compound; system; method; remark; ε∞,aa; relative permittivity at optical frequencies for E ∥ b; ε^∞_cc
anatase TiO₂:Zr (1 Zr_Ti per 8 f.u.); (001) film at -2% biaxial strain, space group P2, the ideal anatase cell's axes a ≤ b; DFT (LDA); "the same calculation in PBEsol on the r2SCAN+rVV10 structure missed its lab check; its symmetry isn't settled"; 6.50; 6.50; 5.84